First-principles data

With optB88-vdW//rev-vdW-DF2, we obtain for the reaction MoCp(NO)* → Mo(Cp)* + NO* on Mo(321) (remark: this method puts whole depositions too far uphill) a reaction energy for separately adsorbed reactants and products of 0.15 eV.
With r2SCAN+rVV10, we obtain for the etch step *RuCl + *Cl → RuCl2(g) (the Ru is an adatom, and takes Cl from the terrace) on Ru(0001) with a terrace Cl density of 4.0 per nm² (1.01 nm² cell) (remark: not checked against measurements; the product is barely a minimum) a ΔE$_{rxn}$ before desorption of the products of 0.50 eV.
With RPBE//r2SCAN+rVV10, we obtain for the etch step (*O)3SiF + HF(g) + H2O(g) → (*O)2SiF2 + *OH + H2O(g) (HF breaking the Si-O back bond, with H2O as the proton's relay) on amorphous SiO$_{2}$ with 1.4 × 10¹⁴ free OH groups/cm² (at the Si that starts bonded to F at 1.58, O at 1.62, O at 1.64 and O at 1.66 Å, whose 1.66 Å bond breaks, 1.45 nm² cell) (remark: not checked against measurements; one patch of a glass that a learned potential made; one site of one small amorphous model; other bonds change too; the surface is metastable, as it has a lower form) a relative energy of the separated products (separated reactants = 0) of -1.22 eV and an E$_{des}$ of the gaseous product of 0.14 eV.